Calculated properties

Within GGA-PBEsol, RbEuS2 (R-3m) is found to have a ΔE(f → empty bands) in the Hubbard-I limit of 7.8 eV. Within GGA-PBEsol, EuHfF7 (P21) is found to have a ΔE(f → empty bands) in the Hubbard-I limit of 9.5 eV.